With r2SCAN, we obtain for a Zn atom (bonded to 4 O; 3.55 Å from the defect) at an O vacancy (charge +2; the missing O was bonded to 3 Ga; nearest metals Ga at 1.8 Å, Ga at 1.8 Å, Ga at 2.3 Å, Zn at 3.3 Å and Zn at 3.4 Å) in amorphous Ga-Zn oxide (Ga:Zn = 1:1) (remark: not checked against measurements; a learned potential made the glass; includes a lasting rearrangement of the glass; without the cell's charged background, about 0.2 eV higher per unit of positive charge; with the core hole its sign may differ) an initial-state contribution to the Zn 1s binding energy shift from the average over Zn atoms in the defect-free film of 0.17 eV and a change in the atom's initial-state Zn 1s binding energy on introducing the defect of 0.28 eV. Calculations on a Zn atom (bonded to 4 O; 3.96 Å from the defect) at an O vacancy (charge +2; the missing O was bonded to 1 In and 3 Zn; nearest metals Zn at 1.8 Å, Zn at 2.0 Å, Zn at 2.2 Å, In at 2.4 Å and Ga at 3.5 Å) in amorphous multicomponent oxide with In, Ga and Zn cations in a mole ratio of 1:1:4 with r2SCAN (remark: not checked against measurements; a learned potential made the glass; without the cell's charged background, about 0.2 eV higher per unit of positive charge; with the core hole its sign may differ) yield an initial-state contribution to the Zn 1s binding energy shift from the average over Zn atoms in the defect-free film of 0.19 eV and a change in the atom's initial-state Zn 1s binding energy on introducing the defect of -0.15 eV.